At the r²SCAN+rVV10 level, Th$_{3}$B$_{2}$N$_{3}$ (Cmmm, #65) shows an energy of formation of -1.48 eV/atom.
According to r2SCAN, a Ca$_{2}$NdFeO$_{6}$(010) slab (Pc, #7) has a surface energy of 1.07 J/m2.
At the r2SCAN level, Hf6Al7 (R-3m) shows a net moment of 0.00 μB/atom.
When TiC (Fm-3m) is measured, the bulk modulus is 242 GPa (NaCl structure, from elastic constants). At the r2SCAN level, rock-salt TiC shows a bulk modulus of 264 GPa.